Calculated properties

We ran r²SCAN+rVV10 on an m-HfO₂ (010) slab in vacuum (P21/c, 6 cation layers) (unpassivated) (remark: not checked against measurements) and found that its mean bond length of O bound to 2 cations (at the surface) is 1.98 Å, its mean Bader charge of O bound to 2 cations (at the surface) is -1.24 e, its mean bond length of O bound to 4 cations (at the surface) is 2.21 Å and its mean Bader charge of O bound to 4 cations (at the surface) is -1.37 e. We ran r²SCAN with HSE06 band edges on Mg on Ga's site in ZnInGaO4 (R3m) (with the pure elements as reservoirs) (remark: not checked against measurements) and found that its formation energy with Fermi level in mid gap is -0.27 eV and its most stable charge with Fermi level in mid gap is -1 e.